DFT results

We ran DD-PBE0 on HSE06 geometries on Zn on Si's site next to Zn on Si's site in diamond cubic Si [Fd-3m] (charge +1, spin 1/2, about C2h symmetry, nucleus: Si with 3 Si at 2.33 to 2.36 Å and 1 Zn at 2.41 Å, 4.05 Å from the atom with the most spin, mean of 4 alike) (remark: probably depends on the cell's size; sensitive to the k-mesh; rough, as it's sensitive to the k-mesh; the isotropic part lacks core polarization) and found that its ²⁹Si Fermi contact term is -4.99 MHz and its ²⁹Si dipolar hyperfine coupling T (A∥ = a_iso + 2T) is -4.29 MHz. We ran ωB97M-V/C-PCM//B3LYP-D4 on the aqueous cleavage of the Si-C bond of Si(OH)3-CH=CH2 (a cluster model of a low-k film, as made or after a plasma) by HF (3 additional explicit water molecules, 1 M etchant, associative mechanism) (remark: this method missed its lab check) and found that its effective activation Gibbs energy at 25 °C (maximum rise above the lowest preceding minimum, reactants included) is 143.1 kJ mol⁻¹ and its log10 k (Eyring, per bond, k in s⁻¹, 25 °C, 1 M etchant) is -12.3. We ran ωB97M-V//ωB97X-D3(BJ) on the gas-phase dissociation La(tBu)Cl2⁻ → LaCl2 + tBu⁻ (remark: not checked against measurements) and found that its ΔE_diss(0 K) is 3.66 eV. We ran scalar-relativistic PBE0 on an isolated pair of neutral Li and Re atoms (lowest electronic state found, relative to the separate atoms) (remark: not checked against measurements; lacks spin-orbit coupling, which matters here) and found that its interaction energy at a separation of 0.7 Å is 122.8 eV, its interaction energy at a separation of 0.8 Å is 74.89 eV, its interaction energy at a separation of 0.9 Å is 46.21 eV, its interaction energy at a separation of 1 Å is 28.79 eV, its interaction energy at a separation of 1.1 Å is 18.27 eV and its interaction energy at a separation of 1.2 Å is 11.98 eV.